TiCsTe2 (10-11) in R-3m, rhombohedral by r2SCAN → surface energy σ 0.2 J/m^2
Cr2Ti4Ge5 (110) in Ibam, orthorhombic by r2SCAN → surface energy σ 1.3 J/m^2
W3RhYO12 (01-12) in R-3, rhombohedral by r2SCAN → surface energy σ 0.5 J/m^2
Bi3Os3O11 in Pn-3, (111) surface by r2SCAN → surface energy σ 1.2 J/m^2
GaGe2Bi (114) in I-42d, tetragonal by r²SCAN+rVV10 → surface energy σ 0.8 J/m^2
TaRuNiTe2 (001) in Pnma, orthorhombic, spin-unpolarized by r²SCAN+rVV10 → surface energy σ 0.2 J/m^2
MgSiN2 (magnesium silicon nitride) in R-3m, rhombohedral, (10-14) face by PBEsol → surface energy σ 1.1 J/m^2
Cs12P4O3Se5S8 (1-10) in P1, triclinic by r2SCAN → surface energy σ 0.2 J/m^2
ZnIr4Zr3 (111) in Im-3m, cubic by r2SCAN → surface energy σ 1.8 J/m^2
ordered Cs0.75Li0.25Ge (010) in Pnma, orthorhombic by r2SCAN → surface energy σ 0.3 J/m^2
Ga2Mn3 (001) in I4/mmm, tetragonal by r2SCAN → surface energy σ 1.7 J/m^2
SnPdF6 (11-26) in R-3, rhombohedral by r2SCAN → surface energy σ 0.7 J/m^2
In2Pd2Co2Zr3Sb (116) in I-4m2, tetragonal by r²SCAN+rVV10 → surface energy σ 1.9 J/m^2
Bi2InCdRb (111) in P21/m, monoclinic by r²SCAN+rVV10 → surface energy σ 0.4 J/m^2
RbAu (rubidium auride) in Pm-3m, cubic, (321) face by r2SCAN → surface energy σ 0.2 J/m^2
AlGaMn6Nb2Hf2 (20-21) in P-3m1, trigonal by r2SCAN → surface energy σ 2.2 J/m^2